{"compound": "Cl on O's site in amorphous In-Zn oxide (In:Zn = 1:5)", "system": "at an O site originally bonded to Zn at 2.00 Å, Zn at 2.11 Å, In at 2.15 Å, In at 2.21 Å", "method": "DD-PBE0", "remark": "a learned potential made the glass; not checked against measurements; one site in one model; may include the glass's own relaxation", "Fermi level, counted upwards from the conduction band minimum, at which the ion takes two electrons and parts into a neutral O vacancy and a distant ion (charge +1) [eV]": 0.25}